Computed values

Q: What does HSE give for Cd on the Al site (Cd(Al)) in wurtzite aluminum nitride (charge +1, spin 1, about C1 symmetry, nucleus: Al with 4 N at 1.88 to 1.89 Å, 3.81 Å from the atom with the most spin) (remark: rough, as it's sensitive to the k-mesh; the isotropic part lacks core polarization)?
A: The smallest-magnitude principal value of the ²⁷Al hyperfine tensor is -8.12 MHz, the ²⁷Al principal hyperfine constant Aii (middle in magnitude) is -10.3 MHz and the largest-magnitude principal value of the ²⁷Al hyperfine tensor is -10.5 MHz.